Q: What does evGW0 give for Ge3N4 [P31c, no. 159]?
A: The calculated bandgap energy is 4.3 eV.

Task: estimate the r2SCAN meta-GGA result for the (11-22) surface plane of Ni4SiB [P-6, no. 174] (spin polarization neglected).
Answer: E_surf 2.1 J m⁻²

Q: What does HSE06 hybrid DFT give for CrMoSe2S2 [P-6m2]?
A: The calculated lowest direct bandgap is 0.78 eV.

Q: What does r2SCAN+rVV10 give for the (011) surface plane of BiSrK [Pnma, no. 62]?
A: The E_surf is 0.5 J m⁻².